Calculated properties

Calculations on Nb replacing Si (Nb_Si) in RhSi in No. 62 with r²SCAN yield a Nb Bader charge of 1.48 e, a local magnetic moment on Nb of 0 μ_B, a defect relaxation volume of 8.7 Å^3, a minimum Nb-Rh distance of 2.46 Å and a minimum Nb-Si distance of 2.77 Å. With r²SCAN, we obtain for Nb diffusing by the vacancy mechanism in HfC in No. 225 (substitutional on the Hf site, paired with V_Hf) a q_Bader(Nb) at the transition state of 1.78 e, a Nb magnetic moment at the saddle point of 0 μ_B, a V_rel (saddle point) of 7.6 Å^3 and a minimum Nb-C distance at the transition state of 1.96 Å.